DFT results

crystal & space group & case & theory & result \\
\hline
Al4Sb3As & P-43m & substitutional Ag on the Al site, alloy with ordered site occupancies & HSE06 & highest stable charge state 0.00 e; lowest stable defect charge state -2 e \\
AlGa7As8 & F-43m & substitutional P on the Al site, alloy with ordered site occupancies & DD-RSH-CAM & highest stable charge state 2 e \\